Relaxed structures from a DFT study of Be on In's site at the In core of the perfect 60° dislocation in InP (F-43m)

They can include metastable forms and reference structures, such as a clean host or a free molecule. Learned potentials proposed many of the starting structures, and made any amorphous part.

The host after the guest has left (288 In and 288 P atoms), relaxed in r2SCAN:
576
Lattice="19.6787 -20.5315 -0.9592 23.5939 20.5315 0.4259 0 0 16.707" pbc="T T T"
P 25.767 -0.472 -0.316
In 28.092 0.473 -0.33
P 23.935 -3.847 -0.057
In 19.055 -2.974 -0.062
P 16.713 -3.88 0.043
In 26.347 -2.99 -0.045
P 21.712 -7.255 0.127
P 29.082 -7.194 0.141
In 24.117 -6.406 0.094
P 31.547 -3.581 0.082
P 21.514 -17.532 0.214
In 23.974 -16.656 0.207
P 24.136 -14.089 0.227
In 26.583 -13.257 0.232
P 26.64 -10.671 0.195
In 21.777 -9.815 0.202
In 29.074 -9.806 0.22
In 16.909 -6.417 0.21
In 31.504 -6.232 0.192
P 11.42 -0.629 0.24
In 16.799 -16.674 0.268
P 16.945 -14.123 0.338
In 19.343 -13.238 0.264
P 19.377 -10.683 0.263
In 14.624 -9.844 0.399
P 14.552 -7.316 0.412
In 34.139 -2.928 0.4
In 31.474 0.704 0.43
P 12.245 -10.709 0.536
In 12.062 -3.082 0.458
In 9.826 -6.613 0.646
P 42.143 -0.47 0.591
P 34.921 -0.405 0.57
In 37.475 0.447 0.581
P 7.41 -7.327 0.772
P 9.802 -4.126 0.805
P 37.981 2.965 0.765
In 5.354 -2.932 0.935
In 33.402 4.088 0.87
In 35.856 7.309 0.882
P 33.439 6.586 1
P 6.04 -0.447 1.143
In 1.323 0.468 1.111
In 31.014 10.689 1.116
In 8.574 0.386 1.166
P 9.214 2.9 1.197
P 31.097 3.16 1.151
In 28.66 7.361 1.213
P 28.617 9.884 1.228
In 11.797 3.606 1.282
P 11.773 6.253 1.259
P 26.311 6.427 1.323
In 14.188 7.207 1.325
P 14.206 9.823 1.26
P 21.486 9.811 1.348
In 16.642 10.668 1.327
In 23.884 10.69 1.316
P 23.949 13.248 1.349
P 16.722 13.254 1.324
In 26.343 14.151 1.304
In 26.453 3.881 1.375
P 19.116 6.388 1.39
In 21.521 7.248 1.38
In 19.168 14.089 1.368
P 19.393 16.654 1.43
P 26.541 16.701 1.396
In 21.854 17.543 1.437
P 14.925 -0.556 1.471
P 16.86 2.954 1.45
P 24.112 2.959 1.491
In 19.268 3.822 1.484
In 17.267 0.403 1.638
P 22.174 -0.461 1.737
In 24.542 0.426 1.744
P 29.515 -0.332 1.766
P 20.285 -3.848 2.046
In 22.668 -2.988 2.007
P 27.683 -3.793 2.076
In 15.502 -3.005 2.113
In 30.104 -2.837 2.096
P 25.376 -7.24 2.194
In 20.489 -6.398 2.209
In 27.797 -6.371 2.212
P 17.923 -17.569 2.347
In 20.349 -16.657 2.304
P 20.519 -14.1 2.347
In 22.939 -13.23 2.315
P 22.99 -10.664 2.292
P 30.275 -10.726 2.321
In 25.413 -9.814 2.276
P 18.111 -7.274 2.299
P 32.723 -7.165 2.304
In 15.805 -13.23 2.438
In 18.189 -9.82 2.356
In 35.193 -6.392 2.446
P 15.806 -10.693 2.477
In 13.361 -6.479 2.514
P 13.222 -3.959 2.524
P 35.374 -3.804 2.486
In 11.047 -9.91 2.643
In 37.895 -2.997 2.558
P 11.014 -7.403 2.715
P 38.532 -0.48 2.684
In 41.003 0.435 2.672
In 34.423 0.787 2.726
In 6.284 -6.44 2.879
In 8.774 -3.174 2.922
In 36.941 3.94 2.869
P 6.372 -3.905 3.004
P 34.497 3.25 2.997
P 37.005 6.46 2.965
In 32.243 7.367 3.112
P 2.45 -0.43 3.191
In 4.92 0.464 3.226
In 29.925 4 3.231
P 32.218 9.881 3.184
P 9.525 -0.732 3.285
P 5.478 2.995 3.252
In 7.99 3.797 3.28
P 8.104 6.382 3.285
P 29.868 6.525 3.275
In 10.569 7.185 3.335
In 13.002 10.742 3.333
In 27.443 10.729 3.327
In 13.56 0.257 3.434
P 13.139 2.839 3.393
P 15.452 6.368 3.43
In 25.114 7.279 3.414
P 17.86 9.808 3.421
P 25.067 9.83 3.4
In 20.281 10.662 3.436
P 27.479 13.267 3.382
In 22.779 14.109 3.445
P 27.636 3.02 3.481
In 15.556 3.78 3.506
P 22.735 6.395 3.474
In 17.874 7.231 3.467
P 20.362 13.229 3.451
P 23.005 16.667 3.517
In 25.428 17.589 3.495
P 20.521 2.966 3.592
In 22.901 3.84 3.563
P 18.549 -0.456 3.77
P 25.827 -0.448 3.844
In 20.923 0.423 3.788
In 28.167 0.528 3.755
P 23.942 -3.839 4.121
In 19.055 -2.973 4.114
In 26.352 -2.973 4.126
P 16.713 -3.879 4.22
P 21.715 -7.251 4.304
P 29.085 -7.192 4.317
In 24.121 -6.4 4.271
P 31.552 -3.576 4.256
P 21.511 -17.532 4.386
In 16.799 -16.675 4.444
In 23.972 -16.656 4.38
P 24.135 -14.089 4.402
In 26.583 -13.257 4.408
In 19.344 -13.237 4.441
P 19.379 -10.682 4.44
P 26.641 -10.67 4.371
In 21.779 -9.812 4.379
In 29.076 -9.805 4.396
In 16.909 -6.416 4.387
In 31.509 -6.229 4.368
P 11.421 -0.631 4.417
P 16.945 -14.123 4.516
In 14.623 -9.844 4.578
P 14.552 -7.316 4.589
In 12.062 -3.084 4.634
In 34.154 -2.918 4.559
P 12.243 -10.708 4.717
P 42.135 -0.468 4.746
In 9.825 -6.616 4.822
P 34.93 -0.409 4.843
In 37.469 0.444 4.798
P 7.41 -7.333 4.948
P 37.981 2.964 4.944
P 9.802 -4.128 4.981
In 5.355 -2.931 5.111
In 35.855 7.31 5.076
In 33.419 4.077 5.185
P 33.439 6.579 5.188
P 6.044 -0.448 5.317
In 8.576 0.387 5.342
In 1.319 0.467 5.277
P 31.082 3.183 5.326
In 31.015 10.683 5.29
P 9.215 2.9 5.373
P 11.774 6.253 5.436
In 28.666 7.343 5.37
P 14.207 9.824 5.436
P 28.62 9.87 5.398
In 11.798 3.606 5.459
P 26.313 6.424 5.5
In 14.189 7.207 5.502
P 21.484 9.811 5.524
In 16.642 10.67 5.502
In 23.882 10.69 5.493
P 23.949 13.248 5.526
P 16.721 13.257 5.496
In 19.169 14.089 5.54
In 26.342 14.154 5.48
P 14.924 -0.556 5.648
P 16.858 2.954 5.627
In 26.451 3.88 5.567
P 19.115 6.387 5.566
In 21.519 7.248 5.558
P 19.394 16.655 5.599
P 26.542 16.702 5.572
In 21.856 17.542 5.611
P 24.111 2.959 5.666
In 19.266 3.821 5.659
In 17.265 0.403 5.814
P 22.184 -0.458 5.906
P 29.325 -0.422 5.926
In 24.556 0.427 5.89
P 20.286 -3.846 6.222
In 22.669 -2.985 6.183
P 27.682 -3.802 6.251
In 15.502 -3.005 6.29
In 30.123 -2.896 6.302
In 31.4 0.867 6.291
P 25.374 -7.242 6.371
In 20.491 -6.396 6.386
In 27.796 -6.379 6.389
P 17.928 -17.566 6.522
In 20.352 -16.656 6.479
P 20.521 -14.099 6.523
In 22.94 -13.23 6.491
P 22.991 -10.664 6.469
P 30.276 -10.725 6.497
In 18.191 -9.818 6.533
In 25.413 -9.816 6.452
P 18.112 -7.272 6.475
P 32.725 -7.164 6.48
In 15.807 -13.227 6.618
In 35.195 -6.389 6.619
P 15.809 -10.692 6.655
In 13.362 -6.478 6.691
P 13.222 -3.958 6.701
P 35.376 -3.804 6.654
In 37.898 -3.006 6.732
In 11.048 -9.906 6.823
In 41.027 0.435 6.841
P 11.015 -7.4 6.893
P 38.569 -0.497 6.855
In 34.035 0.702 7.024
In 6.283 -6.44 7.053
In 8.773 -3.174 7.098
In 36.956 3.933 7.061
P 37.014 6.456 7.147
P 6.371 -3.905 7.18
P 34.568 3.171 7.216
In 32.254 7.377 7.301
P 2.453 -0.429 7.357
In 4.922 0.465 7.398
P 5.479 2.996 7.426
In 29.917 4.049 7.429
P 32.218 9.888 7.364
P 9.524 -0.732 7.462
In 7.991 3.798 7.455
P 8.104 6.383 7.46
P 29.866 6.558 7.457
In 10.57 7.186 7.511
In 13.003 10.742 7.51
In 27.443 10.728 7.494
In 13.56 0.257 7.612
P 13.14 2.84 7.57
P 15.452 6.368 7.607
P 22.735 6.394 7.649
In 17.875 7.23 7.644
In 25.113 7.28 7.59
P 17.86 9.807 7.595
P 25.066 9.831 7.576
In 20.281 10.663 7.612
P 20.361 13.23 7.626
P 27.478 13.266 7.555
In 22.778 14.11 7.62
P 27.646 3.007 7.663
In 15.556 3.78 7.684
In 22.898 3.839 7.74
P 23.006 16.668 7.691
In 25.428 17.59 7.671
P 20.518 2.966 7.767
P 18.549 -0.457 7.943
P 25.767 -0.471 8.029
In 20.923 0.423 7.956
In 28.086 0.496 7.984
P 23.936 -3.846 8.297
In 19.054 -2.974 8.29
In 26.348 -2.989 8.305
In 24.118 -6.406 8.448
P 16.713 -3.879 8.396
P 26.642 -10.669 8.548
P 21.713 -7.254 8.48
P 29.089 -7.191 8.494
In 31.515 -6.23 8.548
P 31.574 -3.574 8.451
P 21.518 -17.529 8.56
In 16.812 -16.675 8.627
In 23.977 -16.655 8.556
P 24.138 -14.088 8.578
In 26.585 -13.256 8.584
In 19.347 -13.237 8.619
P 19.38 -10.682 8.617
In 21.779 -9.813 8.556
In 29.078 -9.804 8.573
In 16.908 -6.417 8.563
P 11.42 -0.63 8.595
P 16.952 -14.123 8.694
In 34.195 -2.91 8.749
In 14.622 -9.845 8.755
P 14.552 -7.316 8.766
In 12.062 -3.082 8.812
P 12.244 -10.711 8.894
P 42.162 -0.472 8.912
In 9.825 -6.613 9
P 35.046 -0.441 9.009
In 37.506 0.437 8.96
P 7.409 -7.326 9.124
P 38.007 2.96 9.131
P 9.802 -4.125 9.159
In 5.353 -2.93 9.286
In 33.433 4.061 9.328
In 35.853 7.306 9.253
In 1.335 0.469 9.448
P 33.439 6.568 9.371
P 6.038 -0.445 9.495
In 8.572 0.386 9.519
P 9.213 2.9 9.549
P 31.089 3.162 9.501
In 31.012 10.69 9.467
In 11.797 3.606 9.635
P 11.773 6.253 9.612
In 28.651 7.364 9.55
P 14.206 9.823 9.613
P 28.614 9.887 9.573
In 26.451 3.873 9.748
P 19.116 6.388 9.743
P 26.309 6.42 9.675
In 14.188 7.207 9.678
In 21.52 7.248 9.735
P 21.484 9.812 9.701
In 16.643 10.667 9.677
In 23.882 10.692 9.671
P 23.947 13.25 9.703
P 16.723 13.252 9.668
In 19.169 14.087 9.716
In 26.341 14.153 9.656
P 26.539 16.703 9.749
P 14.927 -0.554 9.824
P 16.86 2.954 9.804
P 24.107 2.96 9.841
In 19.268 3.822 9.838
P 19.398 16.651 9.775
In 21.858 17.543 9.786
In 17.269 0.403 9.99
P 22.159 -0.465 10.083
P 29.341 -0.412 10.112
In 24.521 0.427 10.076
P 20.283 -3.85 10.399
P 27.681 -3.803 10.43
In 22.665 -2.99 10.36
P 25.374 -7.243 10.548
In 15.503 -3.004 10.466
In 30.12 -2.889 10.479
In 31.468 0.824 10.451
P 22.992 -10.664 10.646
In 25.414 -9.817 10.629
In 20.488 -6.399 10.562
In 27.796 -6.379 10.566
P 17.949 -17.565 10.701
In 20.366 -16.654 10.657
P 20.527 -14.097 10.7
In 22.944 -13.228 10.668
P 30.275 -10.726 10.675
In 18.19 -9.82 10.709
P 18.11 -7.274 10.652
P 32.726 -7.167 10.661
In 15.806 -13.232 10.792
P 15.808 -10.695 10.831
In 35.2 -6.406 10.796
P 35.397 -3.831 10.834
In 13.362 -6.476 10.868
P 13.223 -3.957 10.878
In 37.91 -3.002 10.911
In 11.048 -9.904 10.998
P 38.639 -0.508 11.006
In 41.068 0.435 11.01
P 11.015 -7.398 11.07
In 6.282 -6.436 11.23
In 34.135 0.653 11.154
In 36.942 3.921 11.233
In 8.773 -3.172 11.275
P 37.014 6.447 11.322
P 6.37 -3.902 11.357
P 34.554 3.152 11.384
P 2.445 -0.426 11.543
In 32.248 7.384 11.47
P 32.217 9.895 11.538
P 9.524 -0.73 11.639
In 4.917 0.465 11.579
P 5.477 2.995 11.604
In 7.989 3.797 11.633
In 29.917 4.063 11.593
P 8.103 6.383 11.638
P 29.858 6.571 11.621
P 13.14 2.84 11.746
In 10.569 7.185 11.688
In 13.002 10.74 11.687
In 27.44 10.732 11.676
P 27.477 13.269 11.733
In 13.561 0.258 11.788
P 27.65 2.998 11.833
P 15.452 6.368 11.784
P 22.736 6.394 11.827
In 17.875 7.233 11.822
In 25.116 7.277 11.769
P 17.859 9.811 11.774
P 25.066 9.829 11.753
In 20.28 10.664 11.79
P 20.359 13.232 11.806
In 22.776 14.113 11.799
In 25.426 17.592 11.849
P 20.522 2.967 11.947
In 15.556 3.78 11.86
In 22.904 3.838 11.922
P 23.002 16.672 11.872
P 18.547 -0.457 12.123
In 20.921 0.423 12.142
P 25.743 -0.477 12.199
In 28.064 0.477 12.163
P 23.932 -3.85 12.473
In 19.054 -2.974 12.467
In 26.342 -2.99 12.484
In 24.116 -6.408 12.625
P 16.713 -3.879 12.573
P 31.577 -3.567 12.623
P 21.517 -17.531 12.744
In 23.977 -16.655 12.737
P 26.642 -10.67 12.725
In 21.779 -9.815 12.733
P 21.711 -7.256 12.657
P 29.089 -7.19 12.671
In 16.909 -6.416 12.74
In 31.514 -6.223 12.726
In 16.818 -16.673 12.798
P 24.138 -14.089 12.757
In 26.585 -13.256 12.762
In 19.349 -13.236 12.794
P 19.379 -10.682 12.794
In 29.077 -9.804 12.75
P 11.421 -0.628 12.77
P 16.954 -14.122 12.868
In 14.623 -9.844 12.93
P 14.552 -7.316 12.942
In 34.207 -2.919 12.912
In 12.062 -3.081 12.988
P 12.245 -10.708 13.069
P 35.174 -0.493 13.13
P 42.146 -0.465 13.114
In 37.588 0.426 13.101
In 9.825 -6.612 13.176
P 7.409 -7.324 13.301
P 9.802 -4.124 13.335
P 38.02 2.955 13.295
In 35.853 7.309 13.421
In 5.353 -2.931 13.465
In 33.399 4.08 13.468
P 33.437 6.585 13.54
In 1.326 0.468 13.639
In 31.011 10.693 13.642
P 6.038 -0.446 13.673
In 8.572 0.386 13.696
P 9.213 2.9 13.727
P 31.04 3.243 13.69
In 28.655 7.358 13.728
In 11.797 3.606 13.812
P 11.773 6.253 13.789
P 14.207 9.823 13.79
P 28.615 9.883 13.751
In 23.883 10.692 13.846
In 26.342 14.154 13.835
In 31.531 0.741 13.938
In 26.473 3.866 13.925
P 19.116 6.389 13.92
P 26.313 6.415 13.853
In 14.188 7.206 13.855
In 21.521 7.249 13.912
P 21.485 9.812 13.878
In 16.643 10.669 13.858
P 16.72 13.255 13.856
P 23.948 13.25 13.879
In 19.167 14.089 13.897
P 26.539 16.703 13.927
P 14.925 -0.554 14.002
P 16.86 2.955 13.981
P 24.121 2.962 14.023
In 19.267 3.822 14.014
P 19.394 16.655 13.962
In 21.855 17.547 13.969
In 17.267 0.404 14.169
P 22.169 -0.461 14.267
P 29.31 -0.394 14.288
In 24.535 0.429 14.263
In 22.665 -2.989 14.537
P 20.283 -3.849 14.576
P 27.677 -3.804 14.605
In 15.503 -3.003 14.643
In 30.108 -2.859 14.632
P 25.372 -7.245 14.725
In 20.488 -6.4 14.739
In 27.794 -6.378 14.741
In 20.358 -16.656 14.838
In 22.941 -13.23 14.845
P 22.99 -10.666 14.823
In 25.412 -9.818 14.806
P 18.109 -7.276 14.829
P 32.724 -7.166 14.837
P 17.935 -17.564 14.883
P 20.523 -14.099 14.878
P 30.275 -10.726 14.852
In 18.188 -9.822 14.886
In 15.8 -13.237 14.965
P 15.805 -10.699 15.006
In 13.363 -6.475 15.044
In 35.193 -6.394 14.982
P 35.374 -3.81 15.034
P 13.223 -3.956 15.055
In 37.894 -3.004 15.093
In 34.054 0.664 15.116
In 11.05 -9.901 15.172
P 11.016 -7.395 15.246
P 38.589 -0.5 15.226
In 41.04 0.437 15.215
In 6.283 -6.439 15.409
In 36.929 3.91 15.384
P 6.371 -3.904 15.534
In 8.773 -3.173 15.452
P 34.536 3.135 15.509
P 37.008 6.437 15.489
In 32.245 7.395 15.64
P 2.446 -0.428 15.725
P 32.218 9.904 15.714
P 9.524 -0.732 15.815
In 4.918 0.465 15.758
P 5.478 2.995 15.783
In 7.99 3.797 15.811
In 29.93 4.078 15.813
P 8.104 6.382 15.815
P 29.858 6.585 15.812
P 13.139 2.84 15.923
In 10.569 7.185 15.865
In 25.117 7.279 15.942
P 25.067 9.83 15.928
In 13.002 10.741 15.863
In 27.444 10.727 15.854
P 27.479 13.265 15.91
In 13.56 0.257 15.965
P 27.664 2.999 16.024
In 15.556 3.78 16.037
P 15.452 6.368 15.961
P 22.738 6.394 16.004
In 17.875 7.231 15.999
P 17.861 9.809 15.952
In 20.281 10.664 15.967
P 20.36 13.232 15.983
In 22.777 14.112 15.976
P 23.004 16.67 16.049
In 25.427 17.59 16.028
P 20.521 2.967 16.122
In 22.903 3.837 16.095
P 18.549 -0.456 16.301
In 20.923 0.424 16.32
